Computed values

compound & symmetry & system & functional & remark & result \\
\hline
Ba2ZnBiSb & Ima2 & +1.2% biaxial strain in the (100) plane & DFT (LDA) & - & hole mass (harmonic mean over directions) 0.199 m_e; energy relative to the unstrained cell 2.799 meV/atom; mean in-plane stress, positive in tension 1.061 GPa \\
orthorhombic PbCdSe$_{2}$ & Pmn2$_{1}$, orthorhombic & - & rSCAN & - & hole mass (harmonic mean over directions) 0.553 m_e \\
CsSrCl3 & Cm & +1.5% uniaxial strain along [100] & DFT-PBEsol & doubtful & hole mass (harmonic mean over directions) 2.546 m_e \\
tetragonal CsKPb$_{2}$Cl$_{6}$ & P4/mmm, tetragonal & - & DFT-PBEsol & - & hole mass (harmonic mean over directions) 0.177 m_e \\
ordered Ba$_{0.5}$Sr$_{0.5}$HfO$_3$ & Fm$\bar{3}$m & - & DFT-r2SCAN & doubtful: the cell's symmetry or starting geometry may have kept it from a lower structure & hole mass (harmonic mean over directions) 1.293 m_e \\
rhombohedral In$_{2}$GaAlP$_{4}$ & R3m, rhombohedral & under uniaxial strain of -1.2% in the [11$\bar{2}$0] direction & vdW-DF2 & - & hole mass (harmonic mean over directions) 0.200 m_e \\
trigonal InAl$_{5}$P$_{6}$ & P3m1, trigonal & - & revPBE+D3 & - & hole mass (harmonic mean over directions) 0.397 m_e \\
W2MoO9 & Cmmm & +0.75% uniaxial strain along [010] & vdW-DF2 & doubtful: the gap is so narrow that the bands may be inverted & hole mass (harmonic mean over directions) 1.923 m_e \\